DFT results

PuTl2CsI6 in R3 / r²SCAN+U / Pu spin moment magnitude (with SOC) 4.77 μ_B / net spin magnetisation including spin-orbit coupling 4.86 μB per formula unit
Co3PdPt12 in P4/mmm / r2SCAN / Co spin moment magnitude (with SOC) 2.29 μ_B / Pt spin moment magnitude (with SOC) 0.23 μ_B / net spin magnetisation including spin-orbit coupling 9.30 μB per formula unit
Am4PuO10 in I4/mmm / r2SCAN / Pu spin moment magnitude (with SOC) 3.35 μ_B / Am spin moment magnitude (with SOC) 4.68 μ_B / O spin moment magnitude (with SOC) 0.12 μ_B / net spin magnetisation including spin-orbit coupling 23.21 μB per formula unit
In5Pt2Ti4 in P2/m / r2SCAN / Ti spin moment magnitude (with SOC) 0.57 μ_B
Np2KCl8 in P-1 / r²SCAN+rVV10 / Np spin moment magnitude (with SOC) 3.16 μ_B / net spin magnetisation including spin-orbit coupling 6.74 μB per formula unit
CoPt3O8 in R-3m / r²SCAN+rVV10 / Co spin moment magnitude (with SOC) 0.68 μ_B
KTl2CeCl6 in P21/c / r²SCAN+U / Ce spin moment magnitude (with SOC) 0.98 μ_B / net spin magnetisation including spin-orbit coupling 0.99 μB per formula unit
NiSbO2I in P21/m / r²SCAN+U+rVV10 / Ni spin moment magnitude (with SOC) 1.61 μ_B
Na2AmIO6 in R-3 / r2SCAN / Am spin moment magnitude (with SOC) 5.17 μ_B / net spin magnetisation including spin-orbit coupling 5.82 μB per formula unit
BiPdCl6 in C2/m / r²SCAN+rVV10 / Pd spin moment magnitude (with SOC) 0.46 μ_B
RuMnTlO6 in P312 / r2SCAN / Mn spin moment magnitude (with SOC) 2.45 μ_B / Ru spin moment magnitude (with SOC) 1.45 μ_B
AuSe2O5 in C2/c / r²SCAN+rVV10 / Au spin moment magnitude (with SOC) 0.39 μ_B